Computed values

Task: estimate the r2SCAN+rVV10 result for monoclinic HoSm2K3Te6 in No. 12.
Answer: ΔE_f -1.66 eV atom⁻¹

Q: What does r2SCAN+rVV10 give for monoclinic NpSc2Cs3S6 in No. 12?
A: The ΔE_f is -1.97 eV atom⁻¹.

Task: estimate the r2SCAN meta-GGA result for Ti3Ru4Ga in R-3m.
Answer: ΔE_f -0.78 eV atom⁻¹

Task: estimate the r2SCAN meta-GGA result for tetragonal CuNiHfSi2 in No. 119.
Answer: ΔE_f -0.61 eV atom⁻¹

Q: What does r2SCAN+rVV10 give for tetragonal In2SrSe4 in No. 97?
A: The ΔE_f is -1.16 eV atom⁻¹.

Task: estimate the r2SCAN meta-GGA result for tetragonal Zn4RbAsP2 in No. 123.
Answer: ΔE_f -0.39 eV atom⁻¹

Task: estimate the r2SCAN+rVV10 result for tetragonal TcLiO2F4 in No. 113.
Answer: ΔE_f -2.27 eV atom⁻¹

Q: What does r2SCAN meta-GGA give for ZrNbB2 in Amm2?
A: The ΔE_f is -0.78 eV atom⁻¹.